Task: estimate the r2SCAN+rVV10 result for SnBi6Sb2Se (No. 5).
Answer: mean absorption of a small sphere in water from 400 to 700 nm 7.1 μm² per μm³